{"compound": "amorphous Si3N4 with 4.3 NH2 and 4.3 NH per nm², carrying the product of N-H* + Mo(NtBu)2(NMe2)2 → N-Mo(NtBu)2(NMe2)* + HNMe2", "system": "H2 adsorbed, cell footprint 2.33 nm²", "method": "ωB97M-V//r2SCAN+rVV10", "remark": "not checked against measurements; one patch of a glass that a learned potential made; the slab has a lower form", "molecular adsorption energy (negative if bound) [eV]": -0.12}
{"compound": "clean TiN(100) surface", "system": "bis(ethylcyclopentadienyl)ruthenium adsorbed on a full inhibitor layer of benzotriazole (bound by benzotriazole → C6H4N3* + ½ H2; 5.0 per nm²), cell footprint 1.78 nm²", "method": "rev-vdW-DF2//r2SCAN+rVV10", "remark": "not checked against measurements", "molecular adsorption energy (negative if bound) [eV]": -0.63}
{"compound": "a-SiO2 (OH coverage 4.1 nm⁻²) after O-H(surf) + Ru(PhEt)(Et-chd)(g) → O-Ru(PhEt)(Et-chd·H)(surf)", "system": "H2 adsorbed, cell footprint 1.45 nm²", "method": "ωB97M-V//r2SCAN+rVV10", "remark": "not checked against measurements; one patch of a glass that a learned potential made; the precursor's own reaction is doubtful; the slab has a lower form", "molecular adsorption energy (negative if bound) [eV]": -0.09}
{"compound": "bare Mo(110)", "system": "trimethylindium adsorbed on a full inhibitor layer of butanethiol (bound by BuSH → C4H9S* + ½ H2; 5.9 per nm²), 1.54 nm² cell", "method": "r2SCAN+rVV10", "remark": "not checked against measurements", "molecular adsorption energy (negative if bound) [eV]": -0.46}
{"compound": "amorphous Al2O3 with 7.2×10¹⁴ OH/cm²", "system": "benzotriazole adsorbed, cell footprint 1.11 nm²", "method": "optB88-vdW//r2SCAN+rVV10", "remark": "not checked against measurements; includes a surface proton's move; one patch of a glass that a learned potential made; the slab has a lower form", "molecular adsorption energy (negative if bound) [eV]": -1.54}
{"compound": "bare W(110)", "system": "bis(ethylcyclopentadienyl)ruthenium adsorbed on a full inhibitor layer of (dimethylamino)trimethylsilane (bound by SiMe3(NMe2) → SiC5H14N* + ½ H2; 2.0 per nm²), less one molecule per cell,, 1.48 nm² cell", "method": "optB88-vdW//r2SCAN+rVV10", "remark": "not checked against measurements", "molecular adsorption energy (negative if bound) [eV]": -1.30}
{"compound": "Ge(100)-(2×1), with one H on each dimer atom", "system": "SiH3Cl adsorbed, 1.28 nm² cell", "method": "ωB97M-V//r2SCAN+rVV10", "remark": "not checked against measurements", "molecular adsorption energy (negative if bound) [eV]": -0.35}
{"compound": "clean Ru(0001)", "system": "HfCl4 adsorbed on a full inhibitor layer of diethyl sulfide (bound by Et2S → C2H5S* + C2H5*; 2.5 per nm²), less one molecule per cell,, cell footprint 1.57 nm²", "method": "optB88-vdW//r2SCAN+rVV10", "remark": "not checked against measurements", "molecular adsorption energy (negative if bound) [eV]": -2.53}